{"compound": "AcCuAsH", "space_group": "#156", "method": "DFT-r2SCAN", "formation energy [eV atom⁻¹]": -0.96}
{"compound": "MgPt2In2", "space_group": "Pmmn", "method": "DFT-r2SCAN", "real dielectric function ε1(633 nm)": -11, "imaginary part of the dielectric constant at a wavelength of 633 nm": 9.2}
{"compound": "Ta2PtSe2S4", "space_group": "#12", "method": "r2SCAN+rVV10", "modulus of rigidity [GPa]": 24.5, "modulus of elasticity [GPa]": 62.3, "Poisson's ratio": 0.27, "crystal density [g/cm3]": 7.52, "incompressibility K [GPa]": 32.2, "universal anisotropy factor AU": 5.3}
{"compound": "C2H7N7O", "space_group": "#14", "method": "r2SCAN+rVV10 shifted to the HSE06 gap", "index of refraction at 15° to the a-axis for a wavelength of 589 nm": 1.51, "refractive index along the b axis at 589 nm": 1.79, "refractive index at 589 nm at 25° to the c axis": 1.80}